Calculated properties

At the HSE06 (relaxed in HSE06) level, the O-site Cl dopant in a-InGaZnO₄ (270 K/ps quench) (at an O site originally bonded to Zn at 1.87 Å, Zn at 1.98 Å, In at 2.08 Å, In at 2.22 Å) (remark: a learned potential made the glass; not checked against measurements; one site in one model; one of its charges may have a lower form; includes a lasting rearrangement of the glass) shows a transition level below conduction band (+1/-1) of -0.64 eV.